MS0 predicts that Si$_{7}$C (Amm2, orthorhombic) (-3% (010) biaxial strain) has an average DOS within approximately ±0.2 eV of the Fermi level of 0.088 states/eV per atom.
r2SCAN gives Ti$_{3}$Co$_{2}$Cu (P4/mmm, tetragonal) (+3% (001) biaxial strain) (remark: doubtful) an average DOS within approximately ±0.2 eV of the Fermi level of 0.646 states/eV per atom, a degree of spin polarisation around E$_{F}$ of 31.35 %, a highest spin moment of any atom of 1.538 μ_B, an elastic strain energy of 15.26 meV atom⁻¹ and a ⟨σ$_{∥}$⟩ (tension positive) of 5.929 GPa.
HSEsol gives Sc$_{2}$ZrGa (P4/mmm, tetragonal) an average DOS within approximately ±0.2 eV of the Fermi level of 0.633 states/eV per atom, an average electron speed at the Fermi level of 3.886 10⁵ m/s, an arithmetic mean of the Voigt and Reuss shear moduli of 55.87 GPa, a VRH Young's modulus of 137.5 GPa, an elastic constant C$_{11}$ of 152.7 GPa and an elastic constant C$_{12}$ of 33.57 GPa.
AM05 predicts that Mn$_{2}$SnSe$_{4}$ (Cmmm, orthorhombic) has an average DOS within approximately ±0.2 eV of the Fermi level of 0.143 states/eV per atom and a highest spin moment of any atom of 4.234 μ_B.
HSE06 gives W$_{3}$Ge$_{5}$As (C2, monoclinic) an average DOS within approximately ±0.2 eV of the Fermi level of 0.263 states/eV per atom.
r2SCAN+rVV10 gives trigonal HfMoSe3Te (P3m1) an average DOS within approximately ±0.2 eV of the Fermi level of 0.284 states/eV per atom.
HISS+SOC predicts that Ta$_{2}$GaC MAX phase (P6$_{3}$/mmc, hexagonal) (+2.4% equibiaxial strain in (0001), other strain components zero) has an average DOS within approximately ±0.2 eV of the Fermi level of 0.348 states/eV per atom, an elastic strain energy of 23.59 meV atom⁻¹ and a ⟨σ$_{∥}$⟩ (tension positive) of 10.41 GPa.
r2SCAN+SOC gives HfNi$_{5}$ (Cmmm, orthorhombic) (+3% (100) biaxial strain) (remark: doubtful: the average over energy may be far from the value at the Fermi level itself, and can even change the other way) an average DOS within approximately ±0.2 eV of the Fermi level of 1.010 states/eV per atom.
MS1 gives V4Pt (R-3m) an average DOS within approximately ±0.2 eV of the Fermi level of 0.949 states/eV per atom.
vdW-DF3-opt1 predicts that NiAs-type TiSe (P6$_{3}$/mmc, hexagonal) has an average DOS within approximately ±0.2 eV of the Fermi level of 0.593 states/eV per atom and an average electron speed at the Fermi level of 2.425 10⁵ m/s.
AM05+SOC gives AgCuMn2O4 (P-6m2) (remark: not the ground state) an average DOS within approximately ±0.2 eV of the Fermi level of 0.475 states/eV per atom, a highest spin moment of any atom of 3.664 μ_B and a max. abs. orbital moment on a single atom of 0.008 μ_B.
r2SCAN predicts that SrNi$_{2}$As$_{2}$ (I4/mmm, tetragonal) (+3% equibiaxial strain in (100), other strain components zero) has an average DOS within approximately ±0.2 eV of the Fermi level of 0.628 states/eV per atom, an elastic strain energy of 15.51 meV atom⁻¹ and a ⟨σ$_{∥}$⟩ (tension positive) of 4.330 GPa.
rev-vdW-DF2 predicts that CaBiN (Pmmn, orthorhombic) (remark: doubtful) has an average DOS within approximately ±0.2 eV of the Fermi level of 0.186 states/eV per atom.
r2SCAN predicts that Ta$_{2}$W$_{2}$MoN$_{5}$ (P3m1, trigonal) (+2.4% axial strain along [0001] at fixed cross-section) has an average DOS within approximately ±0.2 eV of the Fermi level of 0.432 states/eV per atom, an elastic strain energy of 12.27 meV atom⁻¹ and a stress along the uniaxial loading direction (positive for tension) of 15.54 GPa.
HISS+SOC predicts that Mg$_{3}$ZrCu$_{4}$ (Im$\bar{3}$m, cubic) has an average DOS within approximately ±0.2 eV of the Fermi level of 0.602 states/eV per atom.
HSE06 predicts that Cu2PtNiAl2 (P4mm) has an average DOS within approximately ±0.2 eV of the Fermi level of 0.310 states/eV per atom.
optB88-vdW gives B11 TiCu an average DOS within approximately ±0.2 eV of the Fermi level of 0.619 states/eV per atom and an average electron speed at the Fermi level of 3.857 10⁵ m/s.
LDA gives 3R-TaS2 (R3m) an average DOS within approximately ±0.2 eV of the Fermi level of 0.785 states/eV per atom and an average electron speed at the Fermi level of 2.613 10⁵ m/s.
r2SCAN gives Zr$_{3}$Ru (Immm, orthorhombic) an average DOS within approximately ±0.2 eV of the Fermi level of 0.923 states/eV per atom and an average electron speed at the Fermi level of 3.392 10⁵ m/s.
LDA predicts that MoWGe$_{2}$Si$_{2}$ (Cmmm, orthorhombic) has an average DOS within approximately ±0.2 eV of the Fermi level of 0.155 states/eV per atom.
LDA gives WTiRuNi (Pmmm, orthorhombic) an average DOS within approximately ±0.2 eV of the Fermi level of 0.936 states/eV per atom and an average electron speed at the Fermi level of 4.150 10⁵ m/s.
LDA+SOC gives CuFeSe$_{2}$ (P$\bar{4}$m2, tetragonal) (lattice parameters set to MnFeSe$_{2}$ values) an average DOS within approximately ±0.2 eV of the Fermi level of 0.772 states/eV per atom, a highest spin moment of any atom of 2.164 μ_B and a max. abs. orbital moment on a single atom of 0.072 μ_B.
HISS+SOC predicts that PtIn$_{4}$ (Pm$\bar{3}$m, cubic) (lattice parameters set to CoIn$_{4}$ values) has an average DOS within approximately ±0.2 eV of the Fermi level of 0.379 states/eV per atom.
optB88-vdW predicts that WCoCu (Imm2, orthorhombic) has an average DOS within approximately ±0.2 eV of the Fermi level of 0.665 states/eV per atom and an average electron speed at the Fermi level of 3.682 10⁵ m/s.
LDA gives Mn$_{3}$Si$_{2}$Al (Cmmm, orthorhombic) (lattice parameters set to Mn$_{3}$Ga$_{2}$Al values) an average DOS within approximately ±0.2 eV of the Fermi level of 0.677 states/eV per atom, a degree of spin polarisation around E$_{F}$ of -42.04 % and a highest spin moment of any atom of 2.162 μ_B.
PBEsol gives TaW2Ru (F-43m) an average DOS within approximately ±0.2 eV of the Fermi level of 0.725 states/eV per atom, an average electron speed at the Fermi level of 4.188 10⁵ m/s, an arithmetic mean of the Voigt and Reuss shear moduli of 124.4 GPa, a VRH Young's modulus of 327.3 GPa, an elastic constant C$_{11}$ of 456.6 GPa and an elastic constant C$_{12}$ of 214.7 GPa.
LAK gives LaCu2Zn2B (P4/mmm) an average DOS within approximately ±0.2 eV of the Fermi level of 0.549 states/eV per atom.
HSE06 predicts that HfVAl (P4/nmm, tetragonal) (lattice parameters set to HfVGa values) has an average DOS within approximately ±0.2 eV of the Fermi level of 0.654 states/eV per atom.
PBEsol predicts that MgTiPdIn (F-43m) has an average DOS within approximately ±0.2 eV of the Fermi level of 0.562 states/eV per atom, an average electron speed at the Fermi level of 3.682 10⁵ m/s, an arithmetic mean of the Voigt and Reuss shear moduli of 26.51 GPa, a VRH Young's modulus of 73.46 GPa, an elastic constant C$_{11}$ of 114.9 GPa and an elastic constant C$_{12}$ of 102.9 GPa.
optB88-vdW predicts that A15 Ta$_{3}$Au (Pm$\bar{3}$n, cubic) has an average DOS within approximately ±0.2 eV of the Fermi level of 1.482 states/eV per atom.
rVV10 predicts that PtNO$_{2}$F$_{6}$ (Cmmm, orthorhombic) (P = 4.5 GPa) has an average DOS within approximately ±0.2 eV of the Fermi level of 0.627 states/eV per atom, a degree of spin polarisation around E$_{F}$ of -70.83 % and a highest spin moment of any atom of 0.393 μ_B.
LAK gives Pb$_{3}$SnO (Pm$\bar{3}$m, cubic) an average DOS within approximately ±0.2 eV of the Fermi level of 0.218 states/eV per atom.